Calculated properties

DFT-PBEsol gives 1T-hafnium ditelluride (P-3m1, trigonal) (r2SCAN structure) (remark: without dispersion, so weakly bound layers or chains may lie too far apart; it has a gap, or nearly one, in some functional, so may be no metal; the lattice has imaginary phonons at 295 K in one or more functionals) a ρ₀λ product along a (constant mean free path approximation) of 53.3 ×10⁻¹⁶ Ω m², a (ρ₀λ)_c, constant mean free path of 377 ×10⁻¹⁶ Ω m² and a ρλ product (constant mean free path, from the direction-averaged conductivity) of 74.7 ×10⁻¹⁶ Ω m².

rev-vdW-DF2//r2SCAN+rVV10 gives the reaction SiH2Cl2 → SiH2Cl* + Cl* (dissociative adsorption) on bare amorphous InGaZnO4 (1.16 nm² cell) (remark: not checked against measurements; one patch of a glass that a learned potential made) a relative energy of the product (non-interacting reactants taken as zero) of -2.28 eV and a reaction energy (from the separated reactants to the product, at the best site found) of -2.56 eV.